Calculated properties

La3CuNi (Cmcm); r2SCAN; mean nearest-neighbour (NN) distance of nickel for a coordination number of 8 3.087 angstrom